crystal; symmetry; lab value; method; result
ZrNb3; Fm-3m; Nb0.75Zr0.25 (alloy): Young's modulus 77.2 GPa (polycrystal, 77 K, 0.25 mm wire); DFT (r2SCAN); "G-modulus 18 GPa; Young's modulus 52 GPa"
KPbCl5; R32; -; r²SCAN+rVV10; magnetic moment 0.00 μB/atom
K2BaSiO4; Pmn21; -; DFT (r2SCAN); "density ρ 3.76 g cm⁻³; cohesive energy of the solid 5.08 eV per atom"
Ir3Te6I2; R-3; -; DFT (r2SCAN); "G-modulus 45.2 GPa; Young's modulus 111 GPa"